According to a fit to the RPA's screening (on r2SCAN's bands), Ag₄Hg₃Sn₂Se₉ (#1) has a range-separation parameter μ of 1.19 Å⁻¹.
At the r2SCAN level, Ge₃Te₄ (0001) (#166) shows a workfunction of 4.90 eV.